Crystal  Symmetry  Theory  Result
Cr1 La1 Rh6  P4/mmm  MACE-MPA-0 (machine-learned potential)  formation energy from the elements -0.19 eV per atom
spinel nickel germanate  -  HSE06 hybrid DFT  calculated band gap 3.78 eV